Task: estimate the B3LYP result for Mg2FeH6 in Fm-3m (at 20 GPa).
Answer: calculated band gap 4.76 eV

Q: What does HSEsol give for Ru$_4$Ti in I4/m, No. 87?
A: The calculated band gap is 0.00 eV.

Task: estimate the SCAN result for WGe2 in I4/mmm (+1% uniaxial strain along [110], other dimensions held).
Answer: calculated band gap 0.00 eV

Q: What does CAM-B3LYP give for ZnHg$_3$Se$_4$ in R3m, No. 160?
A: The calculated band gap is 2.50 eV.

Task: estimate the evGW0@r2SCAN result for ZnGeS3 in R-3.
Answer: calculated band gap 2.25 eV

Task: estimate the HSE06 hybrid DFT result for PdBaSi$_3$ in I4mm, No. 107.
Answer: calculated band gap 0.00 eV

Q: What does mBEEF give for Al2PAs in Pmc21 (+1% uniaxial strain along [100])?
A: The calculated band gap is 2.24 eV.

Task: estimate the GGA-PBEsol result for Ta4Nb3 in R-3m.
Answer: calculated band gap 0.00 eV

Q: What does optB88-vdW give for Li$_2$CsSbBr$_6$ in R$\bar{3}$, No. 148?
A: The calculated band gap is 2.96 eV.

Q: What does HSE06 hybrid DFT give for AlZnIr$_2$ in P4/mmm, No. 123?
A: The calculated band gap is 0.00 eV.

Task: estimate the r2SCAN meta-GGA result for Ag$_3$AuLa$_2$ in Pmm2, No. 25 (at a pressure of 2 GPa).
Answer: calculated band gap 0.00 eV

Q: What does DD-r2SCANH give for Al$_3$P$_2$As in Imm2, No. 44?
A: The calculated band gap is 2.36 eV.

Q: What does HSE06 hybrid DFT give for ZnCdMgSe$_3$ in R3m, No. 160 (lattice parameters set to MgCdZnS$_3$ values)?
A: The calculated band gap is 2.54 eV.

Q: What does HSE06 hybrid DFT give for Zn2GaAl in C2/m (at 12 GPa)?
A: The calculated band gap is 0.00 eV.

Experiment gives unstrained MgSe (zinc blende, F-43m) a band gap of 4.05 eV (300 K).
Task: estimate the GLLB-SC result for B3 magnesium selenide (+2.4% biaxial (111) strain at constant perpendicular cell length).
Answer: calculated band gap 4.66 eV

Q: What does PBEsol+DMFT give for Rh$_2$YCa in Fm$\bar{3}$m, No. 225 (lattice parameters set to CaYPt$_2$ values)?
A: The calculated band gap is 0.00 eV.

Experimentally, unstrained VO2 (phase not stated) has an optical gap of 0.6 eV (semiconducting low-temperature phase, approximate, gradual absorption edge, optical absorption).
Task: estimate the HSE06 hybrid DFT result for paramontroseite vanadium dioxide ((001) plane strained biaxially by +2%) (remark: doubtful).
Answer: calculated band gap 1.19 eV

Task: estimate the HSE06 hybrid DFT result for CsRbK4Te2H2 in I4/mmm (-1.5% uniaxial strain along [110]).
Answer: calculated band gap 3.18 eV

Q: What does GGA-PBEsol give for Li2SrPbP2 in P-3m1?
A: The calculated band gap is 0.20 eV.

Q: What does DFT-LDA give for ScRb$_2$Cl$_5$ in P4/mmm, No. 123?
A: The calculated band gap is 3.24 eV.

Q: What does evGW0@r2SCAN give for ScNaRb$_2$Cl$_6$ in Fm$\bar{3}$m, No. 225?
A: The calculated band gap is 8.14 eV.

Task: estimate the PBEsol+D3 result for Au$_3$Na$_2$KSbAs in R3m, No. 160.
Answer: calculated band gap 0.00 eV

Q: What does r2SCAN+rVV10 give for NbCo5 in F-43m (at 6 GPa)?
A: The calculated band gap is 0.00 eV.

Q: What does HSE06 hybrid DFT give for Sc$_2$MgB$_6$ in P6/mmm, No. 191?
A: The calculated band gap is 0.00 eV.